Computed values

At the HSE06 level, cubic perovskite CsCaBr3 shows a calculated band gap of 5.59 eV.

According to LDA, Ga3Al3AsP5 (P1, #1) (under 1.5 GPa pressure) has a direction-averaged hole mass mh (harmonic mean) of 0.262 m0.

According to PBEsol, a 2D sheet of TaS2 (remark: without LO-TO splitting) has a highest optical phonon frequency at Γ of 396 cm⁻¹.

According to SevenNet-0 (machine-learned potential), MgMn3S4 (P-4m2, #115) has an atomic volume of 22.5 Å³/atom.

According to vdW-DF-cx, HfZr3O8 (Amm2, #38) (-1% biaxial strain parallel to (001)) (remark: doubtful) has a direction-averaged hole mass mh (harmonic mean) of 1.253 m0.

According to PBEsol, Cu4NCl (P-43m) (remark: without LO-TO splitting) has a highest optical phonon frequency at Γ of 692 cm⁻¹.

At the LDA level, In2PSb (P-4m2, #115) (remark: doubtful) shows a polycrystalline shear modulus in the Voigt-Reuss-Hill approximation of 24.71 GPa, a Young's modulus (Voigt–Reuss–Hill average) of 64.67 GPa, a C11 of 91.50 GPa, a C12 of 33.65 GPa, a C13 of 44.04 GPa and a C33 of 81.17 GPa.

According to SevenNet-l3i5 (machine-learned potential), Pt2AgCu5 (Cmmm, #65) (-0.75% biaxial strain parallel to (010)) has a strain energy per atom of 0.834 meV/atom and an average in-plane normal stress (+ tensile, − compressive) of -1.328 GPa.

According to PET-MAD-S 1.6 (machine-learned potential), PbSi4C5 (R3m, #160) has a polycrystalline shear modulus in the Voigt-Reuss-Hill approximation of 127.2 GPa, a Young's modulus (Voigt–Reuss–Hill average) of 307.9 GPa, a C11 of 385.3 GPa, a C12 of 99.78 GPa, a C13 of 69.65 GPa and a C33 of 347.4 GPa.

At the PBEsol level, NaNi2 (Fd-3m, #227) shows a calculated band gap of 0.00 eV.

At the PET-OMat-S (machine-learned potential) level, Y3Sc2InN6 (Cm, #8) shows a polycrystalline shear modulus in the Voigt-Reuss-Hill approximation of 105.5 GPa and a Young's modulus (Voigt–Reuss–Hill average) of 261.2 GPa.

At the HSE06@PBE level, Ge2SiN4 (Imma, #74) (-3% biaxial (001) strain at constant perpendicular cell length) shows a calculated lowest direct bandgap of 3.741 eV.

At the PBE+D3(BJ) level, Cu2CdSiO4 (P-3m1, #164) shows a ΔHf of -0.89 eV/atom.

At the Tersoff (force field) level, GeSi7 (Amm2) (+1% biaxial strain in the (100) plane) shows an atomic volume of 20.6 Å³/atom.

At the PBEsol level, Ca2SrP2O8 (R-3m, #166) (under uniaxial strain of +3.6% in the [0001] direction) shows a CBM effective mass of 1.43 m0.

According to MS2, LaCr2B6 (Immm) has a D(E) averaged from about 0.2 eV below to about 0.2 eV above EF of 0.436 states/eV per atom.

At the PET-OMat-S (machine-learned potential) level, TiCrC2 (R-3m, #166) shows a frequency of the lowest Γ-point optical mode (negative values denote imaginary frequencies) of 138.0 cm⁻¹.

At the PBE level, CdMgSSe (P3m1, #156) shows an atomic volume of 26.2 Å³/atom.

At the CHGNet 0.3.0 (machine-learned potential) level, Cd2VO4 (I4/mmm, #139) (remark: doubtful: it relaxed to a cell whose proportions differ from the given one's by over 8%) shows an atomic volume of 12.5 Å³/atom.

According to PBE, SrCaZr2O6 (P4/mmm, #123) has a ΔHf of -3.21 eV/atom.

According to PET-MAD-S 1.6 (machine-learned potential), SnGeSi4N8 (Pm, #6) (+3% biaxial strain parallel to (001)) has an atomic volume of 12.1 Å³/atom.

At the PBE0 level, Sc2Ge2O5 (P-3m1, #164) shows a calculated lowest direct bandgap of 2.426 eV.

At the PBE level, CaCu5-type LaCo5 (P6/mmm) (+1.6% biaxial strain in the (11-20) plane) shows a calculated band gap of 0.00 eV.

At the B3LYP level, CsKPtF6 (F-43m) (+3% uniaxial strain along [111]) shows a calculated lowest direct bandgap of 5.117 eV.